Simulation summary

Crystal & System & Functional & Remark & Result \\
\hline
P21/c HfO$_2$ co-doped with 12.5% La and 6.25% Si on the cation sublattice, charge-compensated by vacancies on 3.12% of O sites & stress-free, one quasi-random Hf26La4Si2O62 cell & r2SCAN+rVV10 & a more distorted form of the stress-free monoclinic phase is lower & mean Born effective charge on La atoms 4.24 e; mean Born effective charge on Hf atoms 5.03 e; mean Born effective charge on Si atoms 4.13 e; mean Born effective charge on O atoms -2.52 e \\
polar Pca21 HfO$_2$ containing 12.5 La atoms per 100 cation sites and 3.12 compensating vacancies per 100 O sites (dopants successively filling adjacent cation sheets normal to [001]) & stress-free, Hf28La4O62 cell & r2SCAN+rVV10 & the polar phase is strongly distorted & mean Born effective charge on La atoms 4.20 e; mean Born effective charge on Hf atoms 5.16 e; mean Born effective charge on O atoms -2.60 e \\